LAK on r2SCAN geometries gives a Zn atom (bonded to 4 O; to 3 O without the defect; 2.38 Å from the defect) at interstitial H (charge -1; as a hydroxyl; nearest metals Zn at 2.4 Å, Zn at 2.5 Å, Zn at 2.6 Å, In at 3.1 Å and Ga at 3.3 Å) in InGaZnO₄ in a low-density amorphous state at 5.24 g/cm³ (remark: such values missed their lab check; a learned potential made the glass; metals trap two of the electrons, and in HSE06 such forms are almost never as stable as charge +1; includes a lasting rearrangement of the glass) a ⁶⁷Zn NMR quadrupolar coupling parameter C_Q of 14.9 MHz.
RPBE predicts that Cu self-diffusion along the Σ7 (321)[-111] symmetric tilt grain boundary in fcc Cu (remark: the same calculation in r2SCAN missed its lab check) has a formation energy of a Cu vacancy, E_f^vac of 0.29 eV and a self-interstitial formation energy E_f^SIA of Cu of 0.44 eV.
LAK on r2SCAN geometries predicts that an In atom (neighbours O at 2.05, 2.12, 2.13, 2.15 and 2.35 Å; nearest metal In at 3.10 Å; 2.44 Å from the defect) at interstitial H (charge +1; as a hydroxyl; nearest metals In at 2.4 Å, In at 2.8 Å, Zn at 2.8 Å, In at 2.8 Å and In at 2.9 Å) in amorphous In-Ga-Zn oxide (In:Ga:Zn = 3:1:1) (remark: such values missed their lab check, which had only other elements; a learned potential made the glass) has a ¹¹⁵In NMR quadrupolar coupling parameter C_Q of -187 MHz and an asymmetry parameter of the nuclear quadrupole interaction of 0.38.
r2SCAN gives Te_O in alpha-quartz SiO₂ (#154) (total magnetic moment 1 μB for q = +3 and 2 μB for q = +2) (remark: it has rearranged away from the named sites; an unsure charge correction; one charge would lose its carrier to a band; this method missed its lab check) an E(3+/2+) - E_VBM of -0.27 eV and an E_CBM - E(3+/2+) of 6.88 eV.
a mean-field microkinetic model on r2SCAN+rVV10//rev-vdW-DF2 (worse than guessing on published processes) predicts that thermal ALD of CoAl on Al/Co-terminated CoAl(110) from CoCp(CO)2, then Al(N(CH3)2)3, then H2 (doses: 10 Pa for 2 s then 100 Pa for 10 s then 100 Pa for 10 s, with 5 s purges) (remark: this model missed its lab check; the model has no sink for the precursor's carbon, so any that stays limits growth; the slab's lower magnetic state isn't used; no growth of CoAl, with solid AlN favoured; that may be false, as this functional puts deposition too far uphill; not yet steady) has a net GPC (Al, 200 °C) of 0.00 atoms/nm² and a net GPC (Co, 200 °C) of 0.00 atoms/nm².
r2SCAN predicts that the 11 O atoms (those within 4 Å of the defect) at an O vacancy holding one H (charge -1; as H on metal; the missing O was bonded to 2 In, 1 Ga and 1 Zn; nearest metals Zn at 1.9 Å, In at 2.0 Å, In at 2.5 Å, Ga at 2.6 Å and Zn at 3.2 Å) in amorphous In-Ga-Zn oxide (In:Ga:Zn = 2:1:2) (remark: not checked against measurements; a learned potential made the glass; metals trap two of the electrons, and in HSE06 such forms are almost never as stable as charge +1; without the cell's charged background, about 0.2 eV higher per unit of positive charge) has an initial-state ⟨E_B(defect) − E_B(no defect)⟩ for the O 1s level of the same atoms of 0.08 eV.
RPBE gives CoSi₂ (#225) (fluorite structure, uniaxial tension along [110], all other stress components relaxed) (remark: past the peak, where the crystal may have given way; past the first instability in r2SCAN) a true axial stress σ_t under 15% tensile strain of 22.2 GPa.
PBE0-D3(BJ)/SMD//B3LYP-D4 predicts that HF₂⁻-mediated Ge–Si bond scission in the SiGe model cluster Ge(GeH₃)₂(OH)-SiH₃ in water (3 additional explicit water molecules, 1 M etchant, direct pathway without adduct formation) (remark: this method missed its lab check; the change with temperature is unreliable; ωB97M-V's barriers for Ge and SiGe are far above those from measured etch rates) has a per-bond log10 TST rate (rate in s⁻¹) for 1 M etchant at T = 80 °C of -10.2.
HSE06 gives Er on Si's site in 4H-SiC (P63mc) (on the 2a site with 4 C neighbours at a mean 1.88 Å, with the pure elements as reservoirs) (remark: the guest's 4f shell is frozen; not checked against measurements) a defect formation energy E^f for a mid-gap Fermi level of 3.37 eV, a q minimizing the formation energy E_f(q) at E_F = E_g/2 above the VBM of -1 e, a defect formation energy of the +1 charge state for E_F at the valence band edge of 4.01 eV, a defect formation energy of the 0 charge state for E_F at the valence band edge of 4.23 eV and a defect formation energy of the -1 charge state for E_F at the valence band edge of 4.94 eV.
optB88-vdW//r2SCAN+rVV10 gives MoO2Cl2 adsorbed on a full inhibitor layer of ethanol (bound by EtOH + OH* → C2H5O* + H2O; 5.9 per nm²) on a-HfO₂ (6.7 OH/nm²) (1.19 nm² of surface per supercell) (remark: not checked against measurements; one patch of a glass that a learned potential made) an adsorption energy for molecular (undissociated) adsorption, negative if favourable of -0.69 eV.
ωB97M(2)//PBE0-D3(BJ) predicts that the gas-phase reaction SeH(OH) → Se + H2O (remark: not checked against measurements) has a ΔrH(298 K) of 82.0 kJ mol⁻¹.
ωB97X-D3(BJ) predicts that the pre-reaction complex in the gas-phase reaction of HfI₄ with cyclo[OSiH₂OSiH₂OSiH₂] to give Hf(OSiH₂OSiH₂OSiH₂I)I₃ (singlet; second reactant: a molecular model of a siloxane ring of three Si; surface modeled: silica) has a Hf-I bond length (bond that breaks during the reaction) of 2.69 Å, a Mayer bond order of the Hf–I bond broken in the reaction of 1.10, a Si-O bond length (bond that breaks during the reaction) of 1.70 Å, a Mayer bond order of the Si–O bond broken in the reaction of 0.86, a hafnium–oxygen distance for the bond that the reaction forms of 2.32 Å and a MBO(Hf–O) for the bond formed during the reaction of 0.29.
RPBE on rescaled r2SCAN geometries gives a free-standing 1.21 nm thick (110) film of Rh (Fm-3m) (9 atomic layers, with 9.8 Cl atoms/nm² adsorbed in an ordered layer on the top face) (remark: this method missed its lab check on elements' work functions) a (Φ_top + Φ_bottom)/2 of 4.82 eV.
RPBE//r2SCAN+rVV10 gives an inhibitor layer of butanoic acid (bound by nPrCOOH → C4H7O2* + ½ H2) on bare TiN(100) surface (1.78 nm² of surface per supercell) (remark: r2SCAN+rVV10 missed its lab check on layers' densities and losses; its electronic state is in doubt) a stepwise reaction energy per added molecule for a coverage increase from 3.9 to 4.5 molecules/nm² of -1.58 eV, a stepwise reaction energy per added molecule for a coverage increase from 4.5 to 5 molecules/nm² of -0.18 eV, a stepwise reaction energy per added molecule for a coverage increase from 5 to 5.6 molecules/nm² of 0.37 eV and a stepwise reaction energy per added molecule for a coverage increase from 5.6 to 6.2 molecules/nm² of 3.08 eV.
r2SCAN with HSE06 band edges gives Cr_Ge in diamond-cubic Ge (under the most favourable growth conditions for the dopant, Δμ_Cr = -0.02 eV and Δμ_Ge = 0 eV relative to the elemental phases) (remark: an unsure finite-size correction; not checked against measurements) a defect formation energy of the 0 charge state for E_F at the valence band edge of 1.85 eV, a defect formation energy of the -1 charge state for E_F at the valence band edge of 2.20 eV, a defect formation energy of the -2 charge state for E_F at the valence band edge of 3.03 eV and a defect formation energy E^f for a mid-gap Fermi level of 1.82 eV.
PBEsol (partly with r2SCAN force constants) + T-matrix and Boltzmann transport gives H on As's site in zinc-blende AlAs (F-43m) (neutral, H relaxed off the site, like an interstitial beside a vacancy, 1e20 defects/cm³) (remark: the same calculation in r2SCAN missed its lab check) an average phonon-defect scattering rate at 0.5 THz due to force-constant changes only of 0.11 ns⁻¹, an average phonon-defect scattering rate at 1 THz due to force-constant changes only of 3.5 ns⁻¹, an average phonon-defect scattering rate at 1.5 THz due to force-constant changes only of 130 ns⁻¹, an average phonon-defect scattering rate at 2 THz due to force-constant changes only of 89 ns⁻¹, an average phonon-defect scattering rate at 3 THz due to force-constant changes only of 91 ns⁻¹ and an average phonon-defect scattering rate at 4 THz due to force-constant changes only of 82 ns⁻¹.
r2SCAN gives the +2 charge state of a peroxide created by self-trapping of holes in a-In-Zn-O (In-to-Zn ratio of 2 to 1) (within a few Å of an O site at E_V, initially d(O–Zn) = 1.88, 1.90 Å and d(O–In) = 2.05 Å) (remark: a learned potential made the glass; not checked against measurements, and a related check on crystals missed; one site in one model; the holes would rather be in the valence band) an E_CBM - E(2+/0) of 0.89 eV and an E(2+/0) - E_VBM of -0.07 eV.
r2SCAN on r2SCAN+rVV10 geometries predicts that a free-standing rutile (P42/mnm) TiO₂(001) slab with 10 cation layers (4 adsorbed NH₃ per face in a 2×2 cell (84 Å²)) (remark: not checked against measurements) has a surface energy γ (mean of both faces, relative to the crystal and free NH3 at 0 K) of 0.61 J/m2 and a ΔE per adsorbed NH₃ with respect to the clean film (negative when adsorption is favored) of -1.084 eV.
transition-state theory on rev-vdW-DF2//r2SCAN+rVV10 (no better than guessing on published processes) gives the initial uptake of methoxo(methyl)bis(methylcyclopentadienyl)hafnium after the inhibitor aniline (100 Pa; a full layer wherever it stays) on bare W(110) versus amorphous Si₃N₄ with surface densities of 4.3 nm⁻² NH₂ and 4.3 nm⁻² NH (P_prec = 10 Pa) (remark: this method missed its lab check on sticking probabilities; first steps on ideal surfaces, not a film's selectivity; one patch of a glass that a learned potential made; the slab has a lower form; this approach missed its lab check on selectivity; uptake on W(110) may be too high) a lg of the substrate-to-substrate uptake rate ratio, W(110) divided by Si₃N₄, T = 150 °C of 5.8, a lg of the substrate-to-substrate uptake rate ratio, W(110) divided by Si₃N₄, T = 250 °C of 4.8 and a lg of the substrate-to-substrate uptake rate ratio, W(110) divided by Si₃N₄, T = 350 °C of 4.2.
a mean-field microkinetic model on r2SCAN+rVV10//rev-vdW-DF2 (worse than guessing on published processes) gives thermal ALD of IrAl on Al/Ir-terminated IrAl(110) from IrCp(CO)2, then AlI3, then H2 (doses: 10 Pa for 2 s then 100 Pa for 10 s then 100 Pa for 10 s, with 5 s purges) (remark: this model missed its lab check; the model has no sink for the precursor's carbon, so any that stays limits growth; self-limited growth) a net GPC (Al, 300 °C) of 2.0 atoms/nm², a net GPC (Ir, 300 °C) of 2.0 atoms/nm², a net GPC (Al, 400 °C) of 3.1 atoms/nm² and a net GPC (Ir, 400 °C) of 3.1 atoms/nm².
PBEsol ΔSCF on r2SCAN+rVV10 geometries gives a C atom (in C2H6N; bonded to 3 H and N; one of 2 alike) of the adsorbed product of the step SiMe3(NMe2) → SiMe3* + NMe2* on bare (0001) β-Si₃N₄ (surface coverage 0.67 nm⁻²) (remark: its lab check passed, but had no case like this; the surface is metastable, as it has a lower form; the product may have lower forms) a C 1s binding energy (referenced to the vacuum level of the adsorbate-free surface, calibrated to one measured line) of 290.78 eV.
ωB97M-V//ωB97X-D3(BJ) gives the gas-phase dissociative ionization e⁻ + Me2NNH2 → (CH3)2NNH + H⁺ + 2 e⁻ (parent molecule: 1,1-dimethylhydrazine) a minimum energy thermochemically required for the reaction at 0 K of 16.82 eV.
ωB97X-D3(BJ) gives gaseous GaBr3(CO)⁺ (doublet, cation of: tribromo(carbonyl)gallium) a zero-point energy of 0.277 eV, an ω_min (harmonic) of 49 1/cm and a highest harmonic frequency ω_max of 2366 1/cm.
PBE0-D3(BJ)//ωB97X-D3(BJ) predicts that the gas-phase ion-pair formation e⁻ + Rh(EtCp)2 → Rh(EtCp)⁺ + EtCp⁻ + e⁻ (remark: not checked against measurements) has a minimum energy thermochemically required for the reaction at 0 K of 8.41 eV.
r2SCAN+rVV10//rev-vdW-DF2 gives the formation of acac* and O* from CH₃C(O)₂CHC(CH₃)O* on the (111) surface of Ni (acac: acetylacetonate) (remark: not checked against measurements) a Δ_rE for separately adsorbed species of -0.80 eV.
HSE06 on r2SCAN geometries predicts that an O atom (bonded to 2 Ga and 1 Zn; 3.61 Å from the defect) at interstitial H (charge +1; as a hydroxyl; nearest metals Ga at 2.4 Å, Ga at 2.6 Å, Zn at 2.6 Å, Zn at 2.6 Å and Zn at 2.6 Å) in amorphous Ga-Zn mixed oxide with a molar Ga-to-Zn ratio of 1:1 (remark: such values missed their lab check; a learned potential made the glass; includes a lasting rearrangement of the glass) has an electric quadrupole coupling constant C_Q of the O-17 nucleus of 5.88 MHz.
rev-vdW-DF2 gives cyclo[C(CHCH₃)CHCHCHCH]_ads → cyclo[C(CHCH₃)CCHCHCH]_ads + H_ads at the Ni/Si-terminated NiSi(111) surface (remark: not checked against measurements) a Δ_rE for separately adsorbed species of -0.25 eV.
r2SCAN+rVV10 predicts that NaCl-type AlN with Ga substituting 66.7% of the cations (zero stress, one Ga₃₂Al₁₆N₄₈ special quasirandom structure (SQS)) has an a-axis lattice parameter of 4.155 Å.
HSE06 gives P_O in corundum (Al₂O₃) (total magnetic moment 0 μB for q = +1 and 1 μB for q = 0) a configuration coordinate displacement ΔQ for the +1/0 transition of 3.79 amu^½ Å and a ΔR_max between charge states +1 and 0 of 0.60 Å.
r2SCAN-D4/SMD//B3LYP-D4 predicts that Si–O bond cleavage in SiH₃-OH by F⁻ in aqueous solution (1 M etchant, 3 more waters treated explicitly, associative channel) (remark: this method missed its lab check; the change with temperature is unreliable; rough, as its top isn't a saddle) has a per-bond log10 TST rate (rate in s⁻¹) for 1 M etchant at T = 80 °C of 0.2.
PBE0-D3(BJ)/SMD//B3LYP-D4 gives HF₂⁻-induced Si–Si bond breaking in water at SiH-Si underneath the dimer of the H-passivated Si9 cage mimicking Si(100) (3 additional explicit water molecules, 1 M etchant, direct pathway without adduct formation) (remark: this method missed its lab check; the change with temperature is unreliable; a lower path may exist) a per-bond log10 TST rate (rate in s⁻¹) for 1 M etchant at T = 80 °C of -6.0.
r2SCAN predicts that a Zn atom (bonded to 4 O; 2.48 Å from the defect) at interstitial H (charge +1; as a hydroxyl; nearest metals Zn at 2.5 Å, Zn at 2.7 Å, Zn at 2.8 Å, Ga at 2.8 Å and Ga at 3.1 Å) in amorphous Ga-Zn mixed oxide with a molar Ga-to-Zn ratio of 1:2 (remark: such values missed their lab check; a learned potential made the glass; includes a lasting rearrangement of the glass) has a ⁶⁷Zn NMR quadrupolar coupling parameter C_Q of 16.0 MHz and an asymmetry parameter of the nuclear quadrupole interaction of 0.16.